With r2SCAN, we obtain for a Ga atom (bonded to 4 O; 2.67 Å from the defect) at an O vacancy holding two H (charge +2; as one H on metal and a hydroxyl; the missing O was bonded to 3 In and 1 Zn; nearest metals In at 2.0 Å, In at 2.3 Å, In at 2.4 Å, Zn at 2.4 Å and Zn at 3.0 Å) in amorphous InGaZnO4 (remark: such values missed their lab check; a learned potential made the glass) a ⁷¹Ga quadrupole coupling constant (C_Q) of 18.4 MHz and an asymmetry parameter of the nuclear quadrupole interaction of 0.56.

With HSE06 on r²SCAN geometries, we obtain for a Ga atom (bonded to 4 O; 3.82 Å from the defect) at interstitial H (charge -1; as a hydroxyl; nearest metals Ga at 2.6 Å, Ga at 2.6 Å, Ga at 2.8 Å, Ga at 2.9 Å and Ga at 3.1 Å) in amorphous Ga2O3 (remark: such values missed their lab check; a learned potential made the glass; metals trap two of the electrons, and in HSE06 such forms are almost never as stable as charge +1; includes a lasting rearrangement of the glass) a ⁷¹Ga quadrupole coupling constant (C_Q) of -3.4 MHz.